Computed values

GGA-PBEsol run on β-Ge₃N₄, started as P63 finished: energy relative to the P31c structure = 1.94 meV/atom